First-principles data

Within TM, NiCaSi₂ (Cmcm) is found to have a volume of 16.4 Å³ per atom.
Cd₄Ni₂Pt (R3̄m) was studied in DFT (r2SCAN), where its volume equals 19.0 Å³ per atom.
MoNbTi₂Se₈ (Cm) ((100) plane strained biaxially by +1%) was studied in rVV10, where its volume equals 22.8 Å³ per atom.
La4GeP2Se (P2/m) was studied in hybrid DFT (HSE06), where its calculated band gap equals 0.00 eV.
AlIn₄P₄As (R3m) ((112̄0) plane strained biaxially by -1%) was studied in hybrid DFT (HSE06), where its strain normal to the (11-20) plane equals 0.694 %.
Within SevenNet-l3i5 (machine-learned potential), CaAu2Sn7 (I4/mmm) is found to have a volume of 26.8 Å³ per atom.
chalcopyrite CuBSe₂ was studied in MVS, where its median energy of the optical transitions equals 5.823 eV.
Ti3Cu2In3 (P-62m) (+1.6% biaxial strain in the (0001) plane, other dimensions held) was studied in DFT (PBEsol), where its mean distance to the nearest neighbour equals 2.722 Å, its shortest distance from Ti to its first shell of neighbours equals 2.675 Å and its longest distance from Ti to its first shell of neighbours equals 3.059 Å.
AlMo₃Nb₃Ta (R3) was studied in MACE-MPA-0 (machine-learned potential), where its elastic constant C44 equals 85.26 GPa, its Poisson's ratio (Hill average) equals 0.351, its longitudinal speed of sound in a polycrystal equals 5.345 km/s, its transverse speed of sound in a polycrystal equals 2.559 km/s and its elastic Debye temperature equals 333.2 K.
Within hybrid DFT (HSE06), Zr4Pt4SnGeSi2 (Pm) (+2.4% uniaxial strain along [001]) is found to have a volume of 19.8 Å³ per atom.
InGa6Sb5As2 (R3m) was studied in SevenNet-0 (machine-learned potential), where its volume equals 29.0 Å³ per atom.
Within HSE06+D3, C₄H₁₂F₄O₂Se₂Sn₂ (P1̄) (uniaxial strain ∥ [100]: +1.2%) is found to have a calculated band gap of 4.73 eV.
TlZnTa₄C₂ (P6̄m2) was studied in DFT (PBEsol), where its volume equals 14.8 Å³ per atom.
TiSHCl (R3m) was studied in r²SCAN+D3(BJ), where its formation energy equals -1.30 eV per atom.
Within AK13, Ga₄CdAs₄Se (R3m) is found to have an electron effective mass of 0.09 electron masses.
Within hybrid DFT (HSE06), Ga3PAsSb (P3m1) (+2% uniaxial strain along [0001], other dimensions held) is found to have a calculated smallest direct gap of 0.192 eV.
Within DFT (r2SCAN), ZnAuY₂ (Fm3̄m) is found to have a formation energy of -0.67 eV per atom.
Within DFT (r2SCAN), InCoSc₃ (P6₃/mmc) (uniaxial strain ∥ [11̄00]: -2.4%) is found to have a lattice constant a of 6.791 Å, a lattice constant c of 5.123 Å, a density of 4.929 g/cm³, a mean distance to the nearest neighbour of 2.594 Å, a shortest distance from Co to its first shell of neighbours of 2.428 Å and a longest distance from Co to its first shell of neighbours of 2.561 Å.
PtAg₄ (R3̄m) was studied in AM05, where its density of states within about 0.2 eV of the Fermi level equals 0.307 states/eV per atom.
Within DFT (r2SCAN), Bi₃Hg₄K (P4/mmm) is found to have a lattice constant a of 5.739 Å, a lattice constant c of 7.920 Å, a density of 9.347 g/cm³, a mean distance to the nearest neighbour of 3.139 Å, a shortest distance from Hg to its first shell of neighbours of 3.016 Å and a longest distance from Hg to its first shell of neighbours of 3.248 Å.
Ga₂Co₄FeMn (R3̄m) (R3̄m chemical order, 100% hetero-pairs) was studied in MACE-MPA-0 (machine-learned potential), where its volume equals 11.8 Å³ per atom.
Heusler AlRu₂Ti was studied in RPA@PBEsol (remark: doubtful: it includes the strain energy of another functional's geometry), where its formation energy equals -0.74 eV per atom.
PdNb (P4/mmm) was studied in DFT (r2SCAN), where its formation energy equals -0.32 eV per atom.
AgCu2In5 (Cm) (-2.4% biaxial strain in the (001) plane) was studied in hybrid DFT (HSE06), where its mean in-plane stress, positive in tension equals -1.930 GPa.
Within DFT (PBEsol), ZnSe (zinc monoselenide) (P6₃mc) (uniaxial strain ∥ [112̄0]: -0.8%) is found to have a mean transverse strain of 0.235 %.
Within DFT (r2SCAN), MoNbBa₂O₆ (Fm3̄m) (under an applied pressure of 5 GPa) (remark: not the ground state) is found to have a density of states within about 0.2 eV of the Fermi level of 0.196 states/eV per atom, a spin polarisation near the Fermi level of 36.19 % and a largest spin moment on one atom of 2.123 μB.
Pd2Pt6Ga (Imm2) was studied in DFT (r2SCAN), where its formation energy equals -0.23 eV per atom.
Ba2ScNbO6 (Amm2) (-4.5% biaxial strain in the (010) plane) was studied in PET-OMat-S (machine-learned potential), where its energy relative to the unstrained cell equals 53.49 meV/atom and its mean in-plane stress, positive in tension equals -14.20 GPa.
Within DFT (r2SCAN), Pd₃CoIr₄Sr₈ (R3m) is found to have a magnetic moment of 0.14 μB per atom.
Within MS-PBEl, PtCu₅TaTi (Pmm2) ((001) plane strained biaxially by -3.6%) is found to have a density of states within about 0.2 eV of the Fermi level of 0.640 states/eV per atom.
Within DFT (LDA), ZnLiSeH (R3̄m) (remark: doubtful: it relaxed to a cell whose proportions differ from the given one's by over 8%) is found to have a volume of 14.6 Å³ per atom.
Within rVV10, C₁₀H₁₀Cl₄N₂Zn (P2₁/c) (remark: doubtful) is found to have a hole mass (harmonic mean over directions) of 4.281 m_e.